Simulation summary

transition-state theory on optB88-vdW//r2SCAN+rVV10 predicts that the reaction O-H* + HfCl4 → O-HfCl3* + HCl at a full inhibitor layer of 1,3-dimethylimidazol-2-ylidene (bound by IMe + H* → C5H9N2*; 0.8 per nm²) on amorphous HfO₂ surface with an OH density of 6.7 nm⁻² (1.19 nm² cell, gas at 10 Pa) (remark: not checked against measurements; from a constrained structure, not a true saddle; one patch of a glass that a learned potential made; the products lie above the transition state; with estimated vibrations) has a Arrhenius activation energy of the reaction from the adsorbed state (250 °C) of 1.38 eV, a log10 of the rate constant of the reaction from the adsorbed state in s⁻¹ (250 °C) of -0.2 and a log10 of the reaction probability per collision (250 °C) of 0.0.